DFT results

Within r2SCAN meta-GGA, KHf$_2$PbO$_6$ (space group #15) is found to have a ⟨d$_{NN}$⟩ (Hf site, 4-fold coordination) of 1.991 Å.